* wurtz-stannite CdLi2GeS4: harmonic phonons in HSE06 (as a correction to r2SCAN's) HSE06-calculated single-axis √⟨u²⟩ of Ge at T = 298 K 0.0997 Å, Ge phonon band center from HSE06 216 1/cm